Relaxed structures from a DFT study of an O vacancy near the interface of HfO2 on Si(001)

They can include metastable forms and reference structures, such as a clean host or a free molecule. Learned potentials proposed many of the starting structures, and made any amorphous part.

A reaction's end (H6Hf39O89Si104), relaxed in r2SCAN under constraints:
238
Lattice="10.8885 0 0 0 10.8885 0 -0.3885 -0.5417 31.6355" pbc="T T T"
O 1.336 9.355 0.159
O 1.207 4.151 0.266
Si 7.643 8.38 0.375
Si 0.162 10.482 0.398
Si 5.361 10.705 0.429
Si 2.413 3.067 0.54
Si 10.877 5.186 0.638
Si 7.454 3.171 0.726
Si 5.84 4.968 0.709
Si 2.394 8.219 0.683
Si 1.239 1.312 1.676
Si 9.329 9.474 1.687
Si 6.542 1.332 1.836
Si 9.312 4.022 1.914
Si 3.984 4.104 1.918
Si 6.702 6.79 1.886
Si 3.931 9.495 1.879
Si 1.143 6.743 1.961
Si 8.017 -0.024 3.105
Si 10.73 2.6 3.141
Si 2.554 0.012 3.172
Si 5.288 8.117 3.222
Si 10.631 8.148 3.194
Si 5.224 2.655 3.275
Si 2.592 5.439 3.263
Si 8.058 5.466 3.285
Si 9.359 1.298 4.536
Si 1.197 4.012 4.524
Si 1.16 9.518 4.515
Si 6.67 9.51 4.522
Si 3.88 1.312 4.621
Si 6.635 4.058 4.567
Si 3.916 6.799 4.618
Si 9.387 6.799 4.648
Si 5.295 -0.047 5.913
Si 10.702 -0.043 5.92
Si 2.53 2.69 5.947
Si 8.009 2.683 5.902
Si 5.274 5.41 5.947
Si 10.763 5.394 5.922
Si 2.523 8.163 5.915
Si 7.991 8.162 5.94
Si 1.167 1.326 7.284
Si 6.644 1.324 7.284
Si 3.906 4.049 7.309
Si 9.373 4.046 7.262
Si 1.207 6.768 7.302
Si 6.637 6.79 7.285
Si 3.914 9.496 7.269
Si 9.355 9.498 7.311
Si 2.554 -0.028 8.615
Si 10.715 2.696 8.643
Si 8.017 5.422 8.609
Si 5.257 8.13 8.639
Si 7.992 -0.032 8.671
Si 5.279 2.68 8.654
Si 2.56 5.413 8.682
Si 10.714 8.123 8.658
Si 3.888 1.316 10.005
Si 9.365 1.346 10.01
Si 1.182 4.039 10.032
Si 6.662 4.077 9.972
Si 9.356 6.749 10.02
Si 3.937 6.771 10.035
Si 1.216 9.496 9.984
Si 6.602 9.485 10.017
Si -0.128 -0.013 11.334
Si 8.019 2.744 11.342
Si 5.226 -0.043 11.378
Si 2.545 2.671 11.393
Si 5.307 5.392 11.375
Si 10.723 5.403 11.403
Si 2.564 8.145 11.363
Si 7.945 8.083 11.358
Si 6.582 1.422 12.623
Si 9.356 9.489 12.582
Si 3.938 4.028 12.724
Si 1.243 6.765 12.724
Si 1.196 1.316 12.792
Si 9.366 4.052 12.792
Si 6.624 6.723 12.806
Si 3.881 9.478 12.789
Si 7.988 0.039 13.805
Si 10.69 8.143 13.956
Si 5.273 2.69 14.132
Si 2.647 5.408 14.096
Si 5.217 8.076 14.144
Si 2.542 -0.04 14.194
Si -0.124 2.719 14.167
Si 7.997 5.363 14.202
Si 6.685 9.586 15.149
Si 9.242 1.311 15.299
Si 9.47 6.759 15.407
Si 1.117 9.409 15.434
Si 1.314 4.084 15.516
Si 3.965 1.295 15.562
Si 6.597 4.019 15.607
Si 3.922 6.716 15.646
Si 8.11 8.329 16.431
Si 10.317 10.586 16.559
Si 5.561 -0.018 16.745
Si 0.332 5.854 16.718
Si 1.979 7.607 16.665
Si 7.688 2.289 16.784
Si 2.914 2.952 16.89
Si 5.143 5.191 17.111
O 9.168 9.475 17.202
O 6.642 1.106 17.328
O 6.972 7.627 17.317
O 4.035 4.002 17.566
O 10.569 0.418 18.02
H 8.384 2.835 17.976
O 5.012 9.891 17.959
H 2.158 8.04 18.069
O -0.038 5.404 18.223
O 2.342 2.31 18.279
O 5.726 5.737 18.546
Hf 5.971 7.979 19.025
Hf 9.204 10.236 19.315
Hf 0.976 1.393 19.442
O 7.702 8.972 19.397
O 1.678 10.298 19.529
O 3.913 7.894 19.566
Hf 3.688 10.007 19.689
O 10.566 2.836 19.795
O 8.08 0.913 19.897
O 8.556 6.136 19.85
O 4.315 1.069 19.961
Hf 10.099 4.853 19.973
O 5.946 2.995 20.126
Hf 3.901 3.165 20.255
O 10.098 8.747 20.311
O 2.463 4.568 20.451
Hf 6.824 4.942 20.478
O 5.491 9.737 20.628
O 8.496 3.767 20.686
O 6.501 7.113 20.743
O 10.483 0.374 20.768
Hf 6.247 0.903 20.803
O 2.057 1.956 21.064
O 4.794 5.04 21.083
Hf 3.336 6.641 21.136
Hf 8.36 7.85 21.166
Hf 9.231 2 21.418
O 0.341 5.304 21.527
Hf 0.861 9.591 21.459
O 1.526 7.659 21.559
O 2.967 10.045 21.615
O 7.643 9.911 21.87
O 7.338 1.919 22.233
O 3.838 2.931 22.343
Hf 1.664 3.837 22.273
O 4.431 7.681 22.328
O 9.142 6.374 22.413
O 6.889 4.94 22.523
O -0.2 2.874 22.576
O 5.211 0.513 22.652
Hf 3.116 0.848 22.703
Hf 5.704 9.14 22.758
O 3.014 5.495 22.929
O 10.233 8.776 22.871
Hf 0.167 6.789 22.985
O 1.144 -0.159 23.206
Hf 4.978 4.582 23.24
O 7.421 7.979 23.228
O 9.343 0.768 23.36
Hf 8.653 9.8 23.699
Hf 7.845 6.032 24.017
Hf 0.299 1.539 24.073
Hf 6.744 1.496 24.124
O 0.869 5.077 24.051
O 1.636 7.78 24.329
O 5.834 3.212 24.392
O 6.702 10.364 24.388
O 3.307 -0.229 24.504
O 5.736 6.008 24.521
H 2.454 2.368 24.639
O 9.94 6.677 24.832
O 4.98 8.609 24.757
Hf 2.608 6.056 24.956
O 3.643 4.32 25.101
H 2.739 1.897 25.217
O 8.55 4.425 25.198
Hf 1.666 9.596 25.292
O 0.404 2.924 25.518
O 5.234 1.302 25.711
O 8.012 1.535 25.742
O 8.868 9.631 25.695
O 0.755 0.427 25.789
Hf 10.528 4.829 25.758
O 7.66 7.06 25.839
Hf 4.764 10.274 25.924
Hf 5.685 7.272 26.103
Hf 4.362 2.996 26.369
O 1.405 5.721 26.548
O 3.667 6.874 26.499
Hf 9.418 7.791 26.565
O 0.355 8.732 26.738
Hf 7.817 3.291 26.849
O 3.04 9.508 26.812
O 5.956 4.173 26.877
O 6.232 9.201 27.052
Hf 8.02 -0.126 27.306
O 9.816 3.391 27.309
Hf 0.506 1.848 27.363
O 2.519 2.725 27.395
O 9.889 6.003 27.502
O 9.833 0.514 27.85
O 4.489 0.316 27.975
O 7.13 1.702 28.028
Hf 2.355 6.697 28.134
O 6.13 6.731 28.11
O 8.906 8.918 28.209
O 1.439 0.243 28.558
O 7.853 4.323 28.732
O 3.69 5.303 28.686
Hf -0.067 9.742 28.69
O 4.76 2.957 28.771
Hf 5.865 4.879 28.865
Hf 3.123 9.95 28.856
Hf 10.095 4.635 29.009
O 1.637 8.482 29.016
O 0.527 2.992 29.101
O 6.941 -0.447 29.19
Hf 2.511 3.647 29.184
O 1.208 5.388 29.179
O 4.368 8.43 29.233
Hf 6.357 8.48 29.178
Hf 5.653 1.173 29.278
O 7.497 7.364 30.482
O 10.212 10.252 30.519
O 4.422 -0.042 30.65
O 2.788 2.418 30.743
O 5.387 4.863 30.789
H 7.278 2.29 30.882
O 9.783 5.122 30.905
H 2.659 7 31.162
O 6.085 9.012 31.576

A reaction's end (H6Hf39O89Si104), relaxed in r2SCAN:
238
Lattice="10.8885 0 0 0 10.8885 0 -0.3885 -0.5417 31.6355" pbc="T T T"
O 1.328 9.361 0.162
O 1.148 4.115 0.28
Si 7.635 8.368 0.389
Si 0.155 10.49 0.406
Si 5.335 10.668 0.44
Si 2.372 3.053 0.538
Si 10.844 5.18 0.631
Si 7.438 3.184 0.709
Si 5.838 5.005 0.692
Si 2.376 8.218 0.691
Si 1.219 1.311 1.698
Si 9.315 9.484 1.688
Si 6.52 1.337 1.811
Si 9.28 4.031 1.922
Si 3.964 4.12 1.879
Si 6.696 6.792 1.915
Si 3.906 9.488 1.902
Si 1.115 6.741 1.953
Si 7.998 -0.011 3.097
Si 10.708 2.611 3.146
Si 2.535 0.014 3.188
Si 5.202 2.67 3.248
Si 2.578 5.443 3.248
Si 5.275 8.12 3.238
Si 10.614 8.153 3.193
Si 8.044 5.469 3.307
Si 9.335 1.309 4.536
Si 1.183 4.023 4.52
Si 1.139 9.519 4.522
Si 6.656 9.525 4.523
Si 3.868 1.33 4.614
Si 6.61 4.059 4.566
Si 3.894 6.8 4.618
Si 9.375 6.81 4.655
Si 5.281 -0.03 5.911
Si 10.681 -0.034 5.919
Si 2.515 2.702 5.944
Si 7.987 2.691 5.903
Si 5.253 5.414 5.947
Si 10.753 5.406 5.924
Si 2.506 8.168 5.918
Si 7.977 8.176 5.941
Si 1.15 1.337 7.28
Si 6.627 1.336 7.289
Si 3.887 4.058 7.312
Si 9.356 4.058 7.258
Si 1.192 6.778 7.308
Si 6.619 6.8 7.28
Si 3.898 9.509 7.264
Si 9.338 9.51 7.316
Si 2.538 -0.016 8.612
Si 10.699 2.709 8.64
Si 8.001 5.436 8.605
Si 5.242 8.143 8.635
Si 7.976 -0.019 8.675
Si 5.263 2.693 8.657
Si 2.545 5.425 8.686
Si 10.699 8.136 8.661
Si 3.872 1.328 10.005
Si 9.35 1.361 10.01
Si 1.165 4.051 10.032
Si 6.647 4.092 9.97
Si 3.923 6.787 10.034
Si 9.339 6.763 10.019
Si 1.201 9.51 9.984
Si 6.585 9.498 10.017
Si 10.746 0.003 11.332
Si 8.003 2.76 11.342
Si 5.212 -0.028 11.379
Si 2.529 2.684 11.392
Si 5.293 5.408 11.374
Si 10.706 5.418 11.402
Si 7.931 8.098 11.357
Si 2.551 8.161 11.363
Si 6.566 1.438 12.625
Si 9.34 9.508 12.579
Si 3.924 4.042 12.721
Si 1.227 6.781 12.72
Si 1.181 1.332 12.793
Si 9.35 4.067 12.792
Si 6.609 6.74 12.804
Si 3.868 9.495 12.791
Si 7.976 0.059 13.807
Si 10.677 8.166 13.95
Si 5.253 2.704 14.135
Si 2.633 5.424 14.089
Si 5.208 8.097 14.143
Si 2.527 -0.021 14.196
Si -0.14 2.733 14.168
Si 7.981 5.381 14.198
Si 6.671 9.611 15.152
Si 9.23 1.327 15.307
Si 9.454 6.781 15.394
Si 1.103 9.431 15.434
Si 1.3 4.1 15.511
Si 3.945 1.311 15.574
Si 6.581 4.035 15.601
Si 3.906 6.735 15.635
Si 8.102 8.352 16.426
Si 10.308 -0.283 16.572
Si 0.322 5.881 16.693
Si 1.968 7.629 16.659
Si 5.544 -0.001 16.757
Si 7.671 2.309 16.783
Si 2.895 2.974 16.898
Si 5.126 5.213 17.096
O 9.165 9.487 17.208
O 6.621 1.131 17.33
O 6.953 7.639 17.293
O 4.021 4.024 17.576
O 10.565 0.428 18.039
H 8.367 2.859 17.974
O 5.008 9.903 17.973
H 2.141 8.048 18.068
O -0.052 5.435 18.2
O 2.334 2.359 18.311
O 5.708 5.768 18.526
Hf 5.951 8.021 18.99
Hf 9.197 10.239 19.334
O 7.698 8.974 19.366
Hf 0.967 1.416 19.467
O 3.901 7.939 19.562
O 1.662 10.323 19.563
Hf 3.674 10.041 19.749
O 10.553 2.871 19.774
O 8.529 6.156 19.815
O 8.047 0.92 19.88
O 4.295 1.108 19.902
Hf 10.075 4.888 19.933
O 5.915 3.028 20.088
Hf 3.867 3.19 20.184
O 10.091 8.769 20.35
O 2.431 4.602 20.419
Hf 6.789 4.977 20.431
O 8.465 3.789 20.611
O 5.506 9.783 20.628
O 6.471 7.143 20.718
O 10.458 0.409 20.781
Hf 6.203 0.964 20.778
O 4.771 5.075 21.041
O 2.026 2.002 21.092
Hf 3.328 6.676 21.12
Hf 8.331 7.854 21.142
Hf 9.179 2.04 21.346
O 0.322 5.326 21.497
Hf 0.887 9.647 21.488
O 1.526 7.699 21.551
O 2.985 10.112 21.667
O 7.699 9.851 21.846
O 7.319 1.954 22.194
Hf 1.626 3.895 22.211
O 3.832 2.984 22.269
O 4.427 7.691 22.328
O 9.159 6.411 22.396
O 6.892 4.946 22.478
O 5.209 0.533 22.636
O -0.25 2.855 22.56
Hf 5.704 9.147 22.736
Hf 3.165 0.947 22.87
O 2.976 5.522 22.876
O 10.32 8.826 22.943
Hf 0.176 6.818 22.98
O 1.146 0.001 23.168
Hf 4.972 4.581 23.187
O 7.418 7.952 23.225
O 9.192 0.759 23.416
H 1.846 2.338 23.553
Hf 8.639 9.705 23.718
O 0.857 5.066 24.022
Hf 7.862 5.998 24.009
Hf 0.097 1.499 24.068
Hf 6.851 1.45 24.13
O 5.79 3.125 24.309
O 1.646 7.783 24.328
O 6.716 10.329 24.321
O 3.328 -0.372 24.506
O 5.789 5.944 24.522
H 3.46 1.946 24.575
O 9.953 6.659 24.827
O 5.046 8.555 24.757
Hf 2.596 6.054 24.944
O 3.666 4.364 24.973
O 8.549 4.386 25.198
Hf 1.678 9.565 25.338
O 0.397 2.885 25.489
O 0.711 0.4 25.729
Hf 10.531 4.796 25.749
O 8.848 9.589 25.714
O 5.444 1.176 25.761
O 8.099 1.512 25.768
O 7.687 7.021 25.832
Hf 4.797 10.204 25.933
Hf 4.343 2.873 26.049
Hf 5.71 7.209 26.104
O 1.423 5.683 26.54
O 3.679 6.84 26.483
Hf 9.432 7.753 26.584
O 0.363 8.705 26.745
O 3.054 9.466 26.831
Hf 7.817 3.239 26.895
O 5.89 3.97 26.905
O 6.244 9.13 27.065
Hf 0.538 1.804 27.332
O 2.64 2.639 27.298
O 9.847 3.361 27.31
Hf 8.043 -0.171 27.352
O 9.918 5.965 27.502
O 9.868 0.48 27.849
O 4.507 0.275 27.993
O 7.178 1.639 28.081
Hf 2.409 6.659 28.147
O 6.152 6.653 28.099
O 8.948 8.883 28.225
O 1.467 0.202 28.523
O 7.858 4.279 28.716
O 3.735 5.239 28.661
Hf -0.044 9.709 28.713
Hf 5.861 4.79 28.881
Hf 3.141 9.913 28.879
O 0.617 2.946 29.037
Hf 10.185 4.596 28.997
O 1.641 8.442 29.025
O 4.813 2.907 29.118
Hf 2.622 3.548 29.125
O 1.272 5.331 29.173
O 4.336 8.33 29.198
Hf 6.335 8.399 29.179
O 6.961 10.345 29.21
Hf 5.68 1.108 29.31
O 7.515 7.363 30.499
O 10.224 10.274 30.524
O 4.391 -0.124 30.641
O 2.713 2.359 30.74
O 5.437 5.014 30.807
H 7.331 2.296 30.885
O 9.787 5.098 30.872
H 2.651 7.003 31.174
O 6.045 8.964 31.596

A reaction's end (H6Hf39O89Si104), relaxed in HSE06 under constraints:
238
Lattice="10.8885 0 0 0 10.8885 0 -0.3885 -0.5417 31.6355" pbc="T T T"
O 1.336 9.36 0.188
O 1.193 4.14 0.303
Si 7.639 8.393 0.397
Si 0.165 10.488 0.408
Si 5.365 10.714 0.448
Si 2.409 3.071 0.561
Si 5.842 4.972 0.732
Si 10.874 5.187 0.652
Si 2.391 8.228 0.714
Si 7.45 3.179 0.767
Si 1.235 1.316 1.694
Si 9.329 9.485 1.701
Si 6.536 1.336 1.864
Si 9.309 4.034 1.936
Si 3.981 4.109 1.934
Si 6.697 6.799 1.903
Si 3.929 9.507 1.898
Si 1.136 6.746 1.978
Si 8.017 -0.019 3.121
Si 2.549 0.019 3.189
Si 10.727 2.606 3.154
Si 5.283 8.124 3.237
Si 10.624 8.153 3.206
Si 5.216 2.66 3.292
Si 2.588 5.443 3.276
Si 8.051 5.475 3.3
Si 9.355 1.305 4.547
Si 1.193 4.016 4.534
Si 1.154 9.521 4.524
Si 6.667 9.514 4.533
Si 3.873 1.318 4.636
Si 6.629 4.064 4.575
Si 3.91 6.805 4.628
Si 9.381 6.806 4.661
Si 5.29 -0.044 5.919
Si 10.697 -0.04 5.925
Si 8.002 2.687 5.907
Si 10.757 5.398 5.927
Si 2.515 8.167 5.921
Si 7.984 8.167 5.949
Si 2.522 2.695 5.957
Si 5.267 5.413 5.952
Si 1.159 1.328 7.287
Si 6.638 1.328 7.286
Si 9.366 4.049 7.263
Si 3.899 4.052 7.313
Si 1.2 6.771 7.305
Si 6.629 6.792 7.288
Si 3.907 9.498 7.27
Si 9.348 9.502 7.316
Si 2.546 -0.027 8.613
Si 10.706 2.697 8.641
Si 8.009 5.423 8.606
Si 5.249 8.131 8.637
Si 7.984 -0.029 8.671
Si 5.271 2.682 8.653
Si 2.553 5.416 8.682
Si 10.706 8.124 8.657
Si 3.881 1.316 9.999
Si 9.357 1.347 10.006
Si 1.173 4.039 10.026
Si 6.654 4.078 9.966
Si 9.348 6.75 10.014
Si 3.929 6.773 10.03
Si 1.207 9.497 9.978
Si 6.593 9.487 10.012
Si -0.138 -0.014 11.325
Si 8.011 2.745 11.333
Si 7.935 8.082 11.346
Si 5.217 -0.043 11.37
Si 2.535 2.668 11.381
Si 5.298 5.391 11.365
Si 10.713 5.403 11.394
Si 2.554 8.146 11.353
Si 6.574 1.421 12.61
Si 9.345 9.486 12.569
Si 3.928 4.025 12.706
Si 1.233 6.764 12.709
Si 1.187 1.315 12.779
Si 9.356 4.051 12.781
Si 6.615 6.723 12.792
Si 3.871 9.477 12.778
Si 7.977 0.034 13.789
Si 10.678 8.14 13.938
Si -0.134 2.716 14.15
Si 5.263 2.689 14.111
Si 2.635 5.405 14.072
Si 5.207 8.073 14.126
Si 2.53 -0.042 14.178
Si 7.986 5.364 14.187
Si 6.671 9.584 15.134
Si 9.235 1.305 15.278
Si 9.459 6.76 15.39
Si 1.104 9.404 15.414
Si 3.957 1.295 15.536
Si 1.302 4.085 15.491
Si 6.582 4.019 15.582
Si 3.91 6.706 15.616
Si 8.1 8.333 16.416
Si 10.305 10.58 16.546
Si 1.969 7.597 16.632
Si 5.547 -0.017 16.727
Si 7.675 2.287 16.747
Si 0.319 5.849 16.698
Si 2.902 2.95 16.858
Si 5.127 5.188 17.09
O 9.157 9.475 17.188
O 6.63 1.108 17.29
O 6.967 7.641 17.31
O 4.018 3.999 17.53
H 8.37 2.826 17.942
O 10.565 0.404 18.008
H 2.169 8.026 18.034
O 5.001 9.906 17.952
O 2.314 2.294 18.229
O -0.056 5.399 18.2
O 5.708 5.736 18.52
Hf 5.968 7.977 19.017
Hf 9.201 10.233 19.307
Hf 0.979 1.391 19.426
O 7.703 8.963 19.401
O 1.681 10.302 19.525
O 3.912 7.905 19.564
Hf 3.692 10.017 19.695
O 10.566 2.83 19.79
O 8.077 0.901 19.904
O 8.563 6.128 19.865
O 4.321 1.077 19.967
Hf 10.104 4.845 19.962
O 5.944 2.995 20.152
Hf 3.905 3.17 20.281
O 10.09 8.753 20.313
O 2.474 4.577 20.464
Hf 6.828 4.938 20.489
O 5.491 9.744 20.63
O 8.5 3.762 20.676
O 6.502 7.1 20.725
O 10.487 0.374 20.752
Hf 6.245 0.902 20.815
O 2.07 1.971 21.041
O 4.799 5.041 21.095
Hf 3.338 6.645 21.137
Hf 8.356 7.844 21.161
Hf 9.233 1.996 21.41
O 0.337 5.3 21.523
Hf 0.857 9.594 21.454
O 1.524 7.662 21.557
O 2.957 10.059 21.612
O 7.631 9.904 21.88
O 7.345 1.911 22.244
Hf 1.663 3.834 22.285
O 4.435 7.688 22.322
O 3.828 2.94 22.359
O 9.142 6.381 22.421
O 6.893 4.935 22.532
O -0.207 2.875 22.571
O 5.207 0.52 22.659
Hf 3.101 0.856 22.711
Hf 5.703 9.142 22.764
O 3.021 5.509 22.932
O 10.235 8.776 22.868
Hf 0.166 6.79 22.98
O 1.149 -0.16 23.206
Hf 4.977 4.593 23.246
O 7.42 7.976 23.225
O 9.358 0.755 23.347
Hf 8.651 9.797 23.695
Hf 7.853 6.031 24.023
Hf 0.298 1.541 24.061
Hf 6.725 1.494 24.128
O 0.879 5.084 24.051
O 1.633 7.783 24.331
O 5.807 3.209 24.411
O 6.702 10.365 24.39
O 3.312 -0.232 24.508
O 5.752 6.005 24.53
H 2.514 2.401 24.651
O 9.946 6.669 24.835
O 4.99 8.603 24.765
Hf 2.607 6.069 24.954
O 3.643 4.333 25.09
H 2.75 1.875 25.187
O 8.56 4.424 25.213
Hf 1.671 9.602 25.289
O 0.414 2.923 25.513
O 5.226 1.295 25.718
O 8.002 1.534 25.739
O 8.867 9.622 25.692
O 0.774 0.437 25.778
Hf 10.538 4.826 25.76
O 7.671 7.059 25.842
Hf 4.772 10.264 25.928
Hf 5.699 7.266 26.115
Hf 4.389 3.013 26.344
O 1.416 5.726 26.549
O 3.676 6.869 26.5
Hf 9.432 7.788 26.562
O 0.357 8.747 26.732
O 3.047 9.508 26.809
Hf 7.838 3.282 26.864
O 5.973 4.159 26.895
O 6.233 9.184 27.058
Hf 8.041 -0.135 27.309
O 9.838 3.392 27.311
Hf 0.53 1.846 27.354
O 2.551 2.716 27.384
O 9.907 6 27.505
O 9.854 0.511 27.843
O 4.512 0.291 27.984
O 7.156 1.688 28.038
Hf 2.375 6.683 28.137
O 6.139 6.72 28.123
O 8.929 8.921 28.203
O 1.455 0.235 28.555
O 7.869 4.311 28.735
O 3.712 5.285 28.684
Hf -0.053 9.743 28.691
O 4.782 2.941 28.798
Hf 3.132 9.941 28.848
Hf 5.879 4.862 28.885
Hf 10.123 4.631 29.011
O 1.648 8.472 29.004
O 0.555 2.989 29.087
O 6.958 -0.464 29.186
Hf 2.538 3.63 29.181
O 1.237 5.373 29.181
O 4.371 8.423 29.242
Hf 6.355 8.472 29.185
Hf 5.675 1.155 29.279
O 7.489 7.379 30.507
O 10.234 10.252 30.526
O 4.446 -0.037 30.663
O 2.778 2.431 30.766
O 5.402 4.851 30.808
H 7.279 2.294 30.927
O 9.804 5.112 30.906
H 2.655 7.011 31.195
O 6.085 9.022 31.607

A reaction's end (H6Hf39O89Si104), relaxed in HSE06:
238
Lattice="10.8885 0 0 0 10.8885 0 -0.3885 -0.5417 31.6355" pbc="T T T"
O 1.327 9.366 0.193
O 1.139 4.11 0.32
Si 7.629 8.381 0.411
Si 0.156 10.494 0.418
Si 5.336 10.678 0.459
Si 2.368 3.057 0.562
Si 10.84 5.181 0.645
Si 5.837 5.007 0.715
Si 2.372 8.225 0.724
Si 7.432 3.191 0.751
Si 1.214 1.315 1.717
Si 9.313 9.492 1.704
Si 6.513 1.341 1.84
Si 9.277 4.041 1.944
Si 3.962 4.123 1.899
Si 6.691 6.801 1.931
Si 3.903 9.499 1.922
Si 1.107 6.743 1.971
Si 7.995 -0.006 3.113
Si 2.53 0.021 3.205
Si 10.703 2.616 3.16
Si 10.607 8.158 3.206
Si 5.195 2.674 3.267
Si 2.573 5.446 3.263
Si 8.037 5.479 3.322
Si 5.269 8.126 3.253
Si 9.331 1.314 4.548
Si 1.179 4.026 4.531
Si 1.134 9.522 4.531
Si 6.653 9.528 4.534
Si 3.861 1.335 4.63
Si 6.605 4.065 4.575
Si 3.889 6.805 4.629
Si 9.369 6.817 4.669
Si 5.276 -0.027 5.918
Si 10.676 -0.031 5.925
Si 7.981 2.695 5.909
Si 10.748 5.409 5.929
Si 2.499 8.172 5.924
Si 2.508 2.706 5.955
Si 5.247 5.418 5.953
Si 7.97 8.181 5.951
Si 1.143 1.339 7.284
Si 6.622 1.339 7.291
Si 3.882 4.062 7.316
Si 9.35 4.061 7.26
Si 1.186 6.78 7.311
Si 6.612 6.803 7.284
Si 3.892 9.511 7.266
Si 9.332 9.514 7.32
Si 2.532 -0.015 8.61
Si 10.69 2.71 8.638
Si 7.995 5.437 8.603
Si 5.234 8.145 8.634
Si 7.969 -0.016 8.674
Si 5.256 2.694 8.656
Si 2.539 5.428 8.686
Si 10.692 8.137 8.659
Si 3.866 1.328 9.999
Si 9.342 1.363 10.006
Si 1.157 4.052 10.025
Si 6.641 4.093 9.965
Si 3.916 6.788 10.03
Si 9.332 6.763 10.013
Si 1.194 9.511 9.979
Si 6.578 9.5 10.011
Si 10.739 0.004 11.323
Si 7.997 2.761 11.334
Si 7.923 8.098 11.344
Si 5.204 -0.028 11.37
Si 2.52 2.682 11.379
Si 5.286 5.407 11.364
Si 10.699 5.418 11.392
Si 2.544 8.162 11.354
Si 6.559 1.439 12.611
Si 9.331 9.507 12.565
Si 3.915 4.039 12.703
Si 1.22 6.78 12.707
Si 1.174 1.331 12.779
Si 9.345 4.067 12.78
Si 6.603 6.741 12.789
Si 3.86 9.496 12.779
Si 7.968 0.056 13.789
Si 10.669 8.164 13.931
Si 5.244 2.703 14.114
Si 2.625 5.42 14.068
Si 5.201 8.096 14.125
Si 2.519 -0.022 14.18
Si -0.146 2.732 14.151
Si 7.974 5.383 14.18
Si 6.662 9.61 15.135
Si 9.225 1.322 15.285
Si 9.446 6.784 15.375
Si 1.092 9.428 15.411
Si 1.294 4.099 15.49
Si 3.939 1.311 15.55
Si 6.571 4.037 15.574
Si 3.899 6.727 15.605
Si 8.096 8.358 16.409
Si 1.962 7.621 16.623
Si 10.301 10.601 16.557
Si 5.534 0.001 16.737
Si 7.66 2.308 16.745
Si 0.312 5.878 16.669
Si 2.89 2.974 16.874
Si 5.118 5.213 17.073
O 9.157 9.489 17.193
O 6.612 1.135 17.291
O 6.951 7.657 17.283
O 4.013 4.026 17.539
H 8.354 2.853 17.937
O 10.568 0.416 18.023
H 2.155 8.037 18.03
O 5.002 9.919 17.963
O -0.067 5.435 18.174
O 2.328 2.354 18.281
O 5.7 5.768 18.5
Hf 5.952 8.023 18.982
Hf 9.2 10.236 19.323
O 7.704 8.967 19.368
Hf 0.972 1.416 19.45
O 3.903 7.947 19.557
O 1.669 10.33 19.56
O 10.556 2.869 19.765
O 8.536 6.15 19.825
Hf 3.681 10.046 19.75
O 8.047 0.909 19.881
O 4.298 1.113 19.916
Hf 10.08 4.885 19.915
O 5.913 3.027 20.105
Hf 3.868 3.193 20.201
O 2.44 4.612 20.425
Hf 6.792 4.975 20.435
O 10.088 8.776 20.354
O 8.471 3.787 20.594
O 5.511 9.788 20.624
O 6.474 7.132 20.698
O 10.462 0.413 20.761
Hf 6.206 0.964 20.783
O 4.775 5.074 21.045
O 2.032 2.02 21.073
Hf 3.333 6.68 21.12
Hf 8.329 7.851 21.137
Hf 9.184 2.041 21.332
O 0.317 5.324 21.491
Hf 0.885 9.649 21.481
O 1.526 7.701 21.552
O 2.982 10.116 21.661
O 7.695 9.839 21.855
O 7.332 1.943 22.197
Hf 1.623 3.9 22.208
O 3.825 2.989 22.276
O 4.434 7.694 22.321
O 9.163 6.422 22.404
O 6.895 4.947 22.478
O 5.212 0.531 22.638
O -0.248 2.849 22.553
Hf 5.708 9.147 22.74
Hf 3.163 0.942 22.866
O 2.98 5.529 22.876
O 10.33 8.83 22.946
Hf 0.177 6.821 22.98
O 1.153 0.014 23.151
Hf 4.974 4.584 23.189
O 7.418 7.946 23.223
O 9.202 0.748 23.422
H 1.85 2.343 23.547
Hf 8.64 9.699 23.719
O 0.861 5.068 24.02
Hf 7.866 5.997 24.013
Hf 6.841 1.445 24.129
Hf 0.1 1.497 24.062
O 5.786 3.122 24.31
O 1.644 7.78 24.336
O 6.721 10.324 24.32
O 3.326 -0.378 24.506
O 5.8 5.939 24.526
H 3.444 1.944 24.57
O 9.955 6.65 24.831
O 5.052 8.55 24.762
Hf 2.593 6.052 24.942
O 3.672 4.369 24.965
O 8.553 4.384 25.208
Hf 1.682 9.561 25.346
O 0.395 2.878 25.489
O 0.716 0.397 25.719
O 8.849 9.577 25.715
O 5.432 1.17 25.754
O 8.084 1.506 25.771
Hf 10.533 4.789 25.752
O 7.692 7.018 25.834
Hf 4.798 10.197 25.933
Hf 4.345 2.873 26.036
Hf 5.716 7.203 26.111
O 1.428 5.678 26.539
O 3.681 6.832 26.483
Hf 9.439 7.747 26.584
O 0.363 8.706 26.749
O 3.06 9.464 26.831
Hf 7.822 3.231 26.904
O 5.889 3.945 26.923
O 6.241 9.116 27.067
Hf 0.55 1.797 27.33
O 2.652 2.634 27.302
O 9.854 3.357 27.313
Hf 8.056 -0.178 27.356
O 9.928 5.957 27.503
O 9.882 0.471 27.849
O 4.518 0.26 27.999
O 7.194 1.626 28.092
Hf 2.414 6.641 28.146
O 6.152 6.641 28.106
O 8.961 8.88 28.223
O 1.475 0.19 28.52
O 7.86 4.269 28.717
O 3.74 5.224 28.668
Hf -0.035 9.704 28.717
Hf 5.86 4.773 28.898
Hf 3.151 9.903 28.877
O 0.627 2.939 29.029
Hf 10.194 4.587 29
O 1.653 8.431 29.018
O 4.82 2.892 29.147
Hf 2.629 3.536 29.135
O 1.282 5.316 29.173
O 4.347 8.332 29.21
Hf 6.339 8.39 29.18
O 6.967 10.333 29.205
Hf 5.691 1.094 29.312
O 7.504 7.377 30.524
O 10.242 10.267 30.533
O 4.408 -0.12 30.654
O 2.7 2.369 30.764
O 5.445 4.994 30.825
H 7.327 2.303 30.929
O 9.802 5.083 30.876
H 2.648 7.013 31.209
O 6.048 8.979 31.632
